Simulation summary

When ScTi4N6 (space group No. 12) is calculated with r2SCAN, the ΔEf is -1.78 eV/atom. When YZr2Sn (space group Fm-3m) is calculated with r2SCAN, the ΔEf is -0.12 eV/atom. When HfPd5 (space group Cmmm) is calculated with r2SCAN, the ΔEf is -0.65 eV/atom. We ran r2SCAN on Ti8Rh7Al15 (space group No. 44) and found that its ΔEf is -0.83 eV/atom. When Y3U2Ru4 (space group No. 12) is calculated with r2SCAN, the ΔEf is -0.45 eV/atom. We ran r2SCAN on AuZnGa (space group No. 216) and found that its ΔEf is -0.21 eV/atom. In the lab, AgInTe2 (I-42d) shows a formation enthalpy of -123 kJ/mol. We ran HSE06+D3 on AgInTe2 (space group No. 122) and found that its ΔEf is -0.30 eV/atom. We ran r2SCAN+rVV10 on defect chalcopyrite ZnAl2Se4 and found that its ΔEf is -0.98 eV/atom. When Rb6MgCl8 (space group Fm-3m) is calculated with r2SCAN, the ΔEf is -2.21 eV/atom. When LaAl2Si2 (space group No. 164) is calculated with r2SCAN, the ΔEf is -0.46 eV/atom. We ran r2SCAN0 on SrMg2O3 (space group No. 36) and found that its ΔEf is -2.86 eV/atom. Experiment gives VS (B8, P63/mmc) a formation enthalpy of -188 kJ/mol (298 K). When MnP-type VS (no spin) is calculated with r2SCAN, the ΔEf is -1.04 eV/atom. We ran r2SCAN on HfCuGe2 (space group P4/nmm) and found that its ΔEf is -0.43 eV/atom. When Pm2Se5 (space group No. 63) is calculated with r2SCAN+rVV10, the ΔEf is -1.61 eV/atom. In the lab, CaMg3(CO3)4 (R32) shows a formation enthalpy of -4548 kJ/mol (huntite, 298 K). We ran r2SCAN on huntite CaMg3(CO3)4 and found that its ΔEf is -2.26 eV/atom. When DyFe2B2 (space group No. 139) is calculated with r2SCAN, the ΔEf is -0.36 eV/atom. We ran r2SCAN on NbRu6Al5 (space group No. 71) and found that its ΔEf is -0.73 eV/atom. We ran HSEsol on CsErTe2 (space group P63/mmc) and found that its ΔEf is -1.59 eV/atom. Experimentally, KAlO2 (Pbca) has a formation enthalpy of -1141 kJ/mol (298 K). We ran r2SCAN on KAlO2 (space group No. 227) and found that its ΔEf is -2.75 eV/atom. When EuCO3 (space group No. 62) is calculated with r2SCAN, the ΔEf is -2.38 eV/atom. When ScInF6 (space group No. 148) is calculated with r2SCAN, the ΔEf is -3.53 eV/atom. When TlAgCd2Se4 (space group No. 8) is calculated with r2SCAN, the ΔEf is -0.49 eV/atom. When Ag2GeSeS2 (space group Cc) is calculated with r2SCAN, the ΔEf is -0.27 eV/atom. We ran r2SCAN on Ho6OsO12 (space group R-3) and found that its ΔEf is -3.38 eV/atom.